Calculated properties

Crystal  System  Method  Remark  log10 of the desorption rate constant in s⁻¹ at 200 °C  log10 of the desorption rate constant in s⁻¹ at 300 °C  log10 of the desorption rate constant in s⁻¹ at 400 °C
CH$_3$Cl adsorbed on Ni-terminated δ-Ni$_2$Si(100) (axes b < a < c)  -  detailed balance with unit sticking on RPBE//rev-vdW-DF2  the same calculation in rev-vdW-DF2 missed its lab check on binding energies  13.2  13.5  13.6
cyclo-CH$_2$CH$_2$CH$_2$CH$_2$CH$_2$_ads at the Mo(111) surface  -  detailed balance with unit sticking on rev-vdW-DF2  this method missed its lab check on binding energies  10.1  11.0  11.6
adsorbed Cl atom on CoSi(100) with mixed Co–Si termination  -  detailed balance with unit sticking on RPBE//rev-vdW-DF2  the same calculation in rev-vdW-DF2 missed its lab check on binding energies  -17.4  -11.8  -8.0
CH$_3$Cl adsorbed on the Ni (111) facet  -  detailed balance with unit sticking on r²SCAN+rVV10//rev-vdW-DF2  the same calculation in rev-vdW-DF2 missed its lab check on binding energies  9.2  10.1  10.7
SiH3CH3 adsorbed on Si-terminated ZrSi2(021) (axes c < a < b)  -  detailed balance with unit sticking on rev-vdW-DF2  this method missed its lab check on binding energies  11.1  11.7  12.2
C$_2$H$_6$ adsorbed on the Al-terminated RuAl(100) surface  -  detailed balance with unit sticking on r²SCAN+rVV10//rev-vdW-DF2  the same calculation in rev-vdW-DF2 missed its lab check on binding energies  11.8  12.0  12.1
N$_2$(ads) on CoAl(110) with Al/Co termination  -  detailed balance with unit sticking on optB88-vdW//rev-vdW-DF2  the same calculation in rev-vdW-DF2 missed its lab check on binding energies  6.6  8.1  9.1
cyclo-[CH$_2$CH$_2$CH$_2$CHCH] on Al-terminated Al$_3$Ti(110)  -  detailed balance with unit sticking on r²SCAN+rVV10//rev-vdW-DF2  the same calculation in rev-vdW-DF2 missed its lab check on binding energies  10.8  11.6  12.2
AlH$_2$(acac) adsorbed on Al/Ni-terminated NiAl(110)  acac: acetylacetonate  detailed balance with unit sticking on r²SCAN+rVV10//rev-vdW-DF2  the same calculation in rev-vdW-DF2 missed its lab check on binding energies  -6.9  -2.6  0.4
MoOI on the Mo/Si-terminated (110) surface of tetragonal MoSi$_2$  -  detailed balance with unit sticking on RPBE//rev-vdW-DF2  the same calculation in rev-vdW-DF2 missed its lab check on binding energies  -25.2  -17.5  -12.2
CH$_3$ adsorbate on the silicon-terminated (111) face of TiSi$_2$ in the C54 structure  -  detailed balance with unit sticking on RPBE//rev-vdW-DF2  the same calculation in rev-vdW-DF2 missed its lab check on binding energies  -0.6  2.3  4.4
ZnF$_2$ adsorbed on the Ru (0001) facet  -  detailed balance with unit sticking on RPBE//rev-vdW-DF2  the same calculation in rev-vdW-DF2 missed its lab check on binding energies  6.1  7.7  8.8